Computed values

Calculations on PF adsorbed on Pt(111) with rev-vdW-DF2 yield a net atoms-in-molecules (AIM) charge of the adsorbate of 0.47 e, a work function shift on adsorption at 1 adsorbate per 1.29 nm² of -0.06 eV and a highest harmonic vibrational frequency of the adsorbate of 838 cm^-1.

With r2SCAN+rVV10, we obtain for the band of the bend of SiH bonded to Cl and two Ge (the higher in wavenumber of 2 such; one mode per cell) at the reacting site before the step Cl* + H* → HCl(g) (with both atoms from the first of two neighbouring top atoms that aren't dimerised (SiH-Cl and SiH-H); each site atom also has an outer H) on otherwise H-covered Ge(001)-2×1, with its top layer of Si (2.6 nm² cell) a harmonic frequency of 762 cm^-1 and a harmonic wavenumber after deuteration (H → D) of 561 cm^-1.

Calculations on WCl5 adsorption on OH- and H-covered Si(100)-2×1, one OH and one H per dimer, all OH on the same side of the row (coverage 0.85 per nm², intact) with ωB97M-V//r2SCAN+rVV10 (remark: not checked against measurements) yield an energy of adsorption, negative when adsorption is favorable of -1.57 eV.

With HSE06 on r2SCAN geometries, we obtain for an O atom (bonded to 2 Ga and 1 Zn at 1.82 to 1.96 Å) in amorphous InGaZnO4 with a low mass density of 5.53 g cm⁻³ (defect-free, quenched sample 5) (remark: such values missed their lab check; a learned potential made the glass) a C_Q (e²qQ/h) of ¹⁷O of 5.28 MHz.

Calculations on the reaction 1/2 H2(g) → H(surface) on initially unpassivated iridium (111) surface with hydrogen adsorbed to an areal density of 11.8 atoms/nm² (0.76 nm² cell) with RPBE//r2SCAN+rVV10 (remark: r2SCAN+rVV10 missed its lab check) yield a mean ΔE_rxn from zero up to this coverage of -0.26 eV and an incremental reaction energy, averaged from 7.9 per nm² up to this coverage of -0.15 eV.

Calculations on S substituting for Si at the coincidence interface of tetragonal WSi2(110) with Si-terminated 3C-SiC(111) (one solute atom per 0.71 nm², matched at 4:9 surface cells, rotated by 0.2°, SiC strained by -1.7% and -2.5%) with RPBE (remark: the same calculation in r2SCAN missed its lab check; an idealized interface, with no sites tried inside the SiC) yield a change in Griffith work of interfacial separation per solute atom (Rice-Wang, negative if embrittling), solute on the WSi2 fracture surface of -0.53 eV.

With CCSD(T)//ωB97X-D3(BJ), we obtain for bond scission in a free InF(OH)2 molecule to form InF(OH) and OH (remark: not checked against measurements) a bond dissociation energy at 0 K of 3.56 eV.

With r2SCAN, we obtain for a P_O center in monoclinic HfO2 (on the O site with 3 Hf neighbours at a mean 2.08 Å, net spin 1 μB at charge +2 and 0 μB at charge +1, in a metastable form at charge +1) (remark: it has rearranged away from the named sites; one charge is never the lowest (negative U); the host also self-traps holes; such values missed their lab check) a full width at half maximum of the emission band at 0 K for hole capture at charge +1 of 0.48 eV.